Ge at the [1-10] Σ11 (332) symmetric tilt grain boundary in bcc Mo, one solute per 0.93 nm² of boundary area by DFT-PBEsol (remark: the same calculation in r2SCAN missed its lab check) → segregation energy at the most stable site, relative to a substitutional site in bulk Mo (negative = favorable segregation) -0.56 eV